[r²SCAN+rVV10//rev-vdW-DF2] conversion of adsorbed N(CH3)3 and adsorbed oxygen into adsorbed CH3N(CH2)CH3 and adsorbed OH on Ru(0001) (remark: the same calculation in rev-vdW-DF2 missed its lab check): reaction barrier referenced to the separately adsorbed reactants = 1.58 eV